DFT results

Calculations on trigonal SrEuAg2As2 [P-3m1, #164] with r²SCAN yield a formation enthalpy of -0.9 eV per atom.